Computed values

1. K2Na(BF4)F2 (I-42m): r²SCAN volume 15 Å³/atom
2. Y₂Ti₂Si₂H (I4/mmm): r2SCAN+rVV10 volume 18 Å³/atom